Computed values

Crystal  Symmetry  System  Functional  Harmonic average of the effective mass of holes over crystal directions [m_0]
Sn3S2Se4  R3  sheet, 1 ML  LDA  0.658
tetragonal gamma-AlLiO2  -  -  PBEsol  2.442